compound & case & functional & remark & result \\
\hline
gaseous Mo(GeH3O)(OH)Cl2 & - & ωB97M-V//ωB97X-D3(BJ) & the singlet is spin-contaminated, so the true gap may be twice this & energy of the singlet relative to the triplet 34.0 kJ/mol \\
a 4-atom Zn cluster on Rh(111) & unreacted with the surface & DFT (PBEsol) & the same calculation in r2SCAN+rVV10 missed its lab check; a larger cell may hold a lower, longer shape & energy of the heaped or upright form less the flat-lying form 1.13 eV \\